Simulation summary

1. BaBi4O6Cl2 (I4/mmm): r2SCAN+rVV10 B/G 1.80, P-wave velocity V_P 3.47 km/s, sound velocity v_T (shear mode) 1.96 km/s, mean sound velocity v_m 2.18 km/s, T_Debye 245 K, κ_L,min 0.59 W/(m·K)
2. ScNi4Si (Cmmm): r2SCAN meta-GGA Bader partial charge averaged over Sc sites 1.66 e, Bader partial charge averaged over Ni sites -0.46 e, Bader partial charge averaged over Si sites 0.19 e